* zirconium niobium nitride (ZrNbN) (space group P4/nmm, no. 129), (100) facet, 4.9 Å thick layer: r²SCAN γ_surf 2.4 J/m^2